Calculated properties

* a-InGaZnO4, reaction Zn-O + H2S → Zn-SH + H-O of one molecule with one Zn-O bond, at one 2.06 Å bond picked as typical, with the attacked Zn bonded to 5 O, and the leaving O to 1 Ga, 1 Zn and 2 In at angles of 95°, 104° and 125° to the bond: rev-vdW-DF2 on r2SCAN+rVV10 geometries (remark: the same calculation in r2SCAN+rVV10 missed its lab check on reaction energies; a learned potential made the glass; other bonds change too; the search is unsure in glasses with a metal; the molecule falls apart with no barrier; includes a lasting rearrangement of the glass) overall reaction energy from the free gas molecule and guest-free glass to the product (negative if downhill) 1.92 eV
* reaction H2* → 2 H* on Si-terminated tetragonal WSi2(112) precovered with 12.1 Si per nm², simulation cell of 1.24 nm² in the surface plane: RPBE//rev-vdW-DF2 (remark: not checked against measurements; the surface itself rearranges) ΔE of reaction with adsorbates at infinite separation -0.39 eV
* elementary step Si3H8(ads) + Cl(ads) → SiH3SiH2SiH2(ads) + HCl(ads) on NiSi(010) (Ni/Si termination, axes b < a < c): rev-vdW-DF2 (remark: not checked against measurements; an adsorbate has partly split) ΔE of reaction with adsorbates at infinite separation 0.55 eV
* H/Ge(111) at a coverage of one H on every top-layer Ge atom, etch step (*Ge)3GeCl + Cl2(g) → (*Ge)2GeCl2 + *GeCl (Cl2 breaking the Ge-Ge back bond), periodic slab with a lateral area of 1.25 nm²: rev-vdW-DF2//r2SCAN+rVV10 (remark: not checked against measurements; a ligand bridges two atoms, which the equation doesn't show; other bonds change too) E_rxn (product minus isolated reactants) -0.66 eV